{"compound": "single-silanol-terminated (101) surface of α-cristobalite SiO2 with a hydroxyl density of 4.9 nm⁻²", "system": "etch step (*O)3SiF + HCl(g) + NH3(g) → (*O)2SiClF + *OH + NH3(g) (HCl breaking the Si-O back bond, with NH3 as the proton's relay), 1.63 nm² cell", "method": "r2SCAN+rVV10", "remark": "the saddle covers only a later part of the step; charges from the smooth valence density", "atoms-in-molecules charge on the reacting oxygen atom in the transition structure [e]": -1.53, "atoms-in-molecules charge on the reacting silicon atom in the transition structure [e]": 3.19, "atoms-in-molecules charge on the reacting chlorine atom in the transition structure [e]": -0.77, "atoms-in-molecules charge on the reacting nitrogen atom in the transition structure [e]": -1.26}